Task: estimate the PW91 result for orthorhombic Li3BiAs2Cl2 (space group Fmm2) (pressure: 3 GPa).
Answer: computed bandgap 0.00 eV

Q: What does GW (G0W0@PBE) give for antifluorite Na2S (space group Fm-3m)?
A: The computed bandgap is 4.08 eV.